DFT results

At the r²SCAN level, LiCaAg in Pnma shows a calculated electronic band gap of 0.00 eV. At the r2SCAN+rVV10 level, Sn3AsBr3 in R3m shows a magnetization M of 0.00 μ_B/atom. According to r²SCAN, LiSr2Pd2 in Immm has an electron-phonon resistivity at 300 K of 11.2 μΩ-cm. At the r2SCAN, of the electrons alone, at long wavelengths level, beta-strontium carbodiimide shows a refractive index n of 1.737 and a Δn of 0.409. According to r2SCAN with independent particles and HSE06's gap, at long wavelengths, Hg3TiMoO2F8 in P1 has a long-wavelength birefringence in the independent-particle approximation of 0.484 and a static refractive index in the independent-particle approximation of 1.96. According to r2SCAN+D4, NbSeBr in R3m has a crystal density of 6.14 g cm⁻³ and a formation energy ΔE_cp relative to the most competing phases of 46 meV per atom. According to HSE, arsenopyrite-type RuSbS has a calculated E_g (direct) of 1.72 eV. According to r²SCAN, ThZrF8 in P-4 has a formation energy ΔE_cp relative to the most competing phases of 31 meV per atom. According to r²SCAN, TlCuZrSe3 in Cmcm has a crystal density of 6.84 g cm⁻³, a formation energy ΔE_cp relative to the most competing phases of -19 meV per atom and an E_coh of 4.24 eV atom⁻¹. At the r²SCAN level, CaOs2As2 in I4/mmm shows a cell volume per atom of 18.3 Å^3/atom. According to r2SCAN+rVV10, CsSnBr3 (caesium tin bromide) in Imma has a magnetization M of 0.00 μ_B/atom. At the r²SCAN level, ThHf(CN2)N2 in P3m1 shows an E_f of -1.28 eV atom⁻¹. According to PET-OMat, quasi-harmonic to first order, on a structure that the potential relaxed and DFT didn't, PaNi2 in Fd-3m has a linear thermal expansion coefficient α_c at room temperature calculated with a machine learning interatomic potential of 16.6 ×10⁻⁶ K⁻¹. At the HSE level, AlSiS3 in C2/m shows a calculated E_g (direct) of 3.66 eV. At the HSE level, TlSe-type InGaSe2 shows a calculated electronic band gap of 0.11 eV. According to r2SCAN+rVV10, Cs2Cu2HfSe4 in C222 has a cell volume per atom of 27.9 Å^3/atom. At the r2SCAN+rVV10 level, Tl2(IO3)I in P-1 shows a magnetization M of 0.00 μ_B/atom. According to r²SCAN, Na4LiSc3F14 in C2/m has a magnetization M of 0.00 μ_B/atom. At the r2SCAN+rVV10, from the Fermi surface level, La4Ac2B2N7 in C2/m shows an average plasma frequency of 1.40 eV. At the r2SCAN+rVV10 level, NbO2(ClO2) in C2 shows a crystal density of 3.59 g cm⁻³, a formation energy ΔE_cp relative to the most competing phases of 222 meV per atom and an E_coh of 4.79 eV atom⁻¹. According to HSE06, on the structure from r2SCAN, ScBeAsSe in P3m1 has a HSE06 electronic dielectric constant of 10.07. At the r2SCAN+rVV10 level, LiBaInAs2 in P21/c shows an E_f of -0.98 eV atom⁻¹. According to r²SCAN, SrCu4As2 in R-3m has a magnetization M of 0.00 μ_B/atom. At the r2SCAN with spin-orbit coupling level, AcN (actinium mononitride) in Fm-3m shows an E_inv (r2SCAN, negative for inverted bands) of -0.24 eV.